Ba2 H1 P1 Pd1 in P21/m was studied in DFT-HSE06, where its average volume per atom equals 26 Å³ per atom.